DFT results

Compound & Space group & Method & Result \\
\hline
intermetallic Ca$_{8}$Ag$_{2}$Ga & Cm & r2SCAN meta-GGA & Fermi-level DOS projected onto Ca 3d orbitals (per eV per Ca atom) 0.44; Fermi-level DOS projected onto Ag 4d orbitals (per eV per Ag atom) 0.018; Fermi-level DOS projected onto Ga 4s orbitals (per eV per Ga atom) 0.020; Fermi-level DOS projected onto Ga 4p orbitals (per eV per Ga atom) 0.68 \\
Ca$_{3}$O$_{18}$Sc$_{2}$Se$_{6}$ & R$\bar{3}$c & r2SCAN meta-GGA & average Ca Bader charge 1.68 e; average Sc Bader charge 2.15 e; average Se Bader charge 2.05 e; average O Bader charge -1.20 e \\
uranium gold antimonide UAuSb$_{2}$ & P4/nmm & r2SCAN meta-GGA & U 6d orbital occupancy per atom 2.7; occupied U 6d band center relative to the Fermi level -3.48 eV; U 5f orbital occupancy per atom 3.1; occupied U 5f band center relative to the Fermi level -0.65 eV; Au 5d orbital occupancy per atom 9.7; occupied Au 5d band center relative to the Fermi level -4.98 eV \\
rubidium lanthanum selenide RbLaSe$_{2}$ & R$\bar{3}$m & r2SCAN+rVV10 & bulk modulus 36 GPa \\
CuTcI6 & C2/m & HSE06 hybrid DFT & calculated E$_{g}$ (direct) 0.71 eV \\
lead bismuth selenide Pb$_{7}$Bi$_{4}$Se$_{13}$ & C2/m & r2SCAN+rVV10 & Bader volume averaged over Pb sites 26.0 Å^3; Bader volume averaged over Bi sites 24.1 Å^3; Bader volume averaged over Se sites 32.3 Å^3 \\
CuAu2F8 & P21/c & r2SCAN meta-GGA & electron effective mass along a direction 2° from [100] 4.2 m_e; electron mass 2° off the ab-plane normal 38 m_e; electron effective mass along b 46 m_e \\
magnesium platinum hydride Mg$_{3}$PtH$_{6}$ & Cmc2$_{1}$ & HSE06 hybrid DFT & calculated bandgap 1.83 eV \\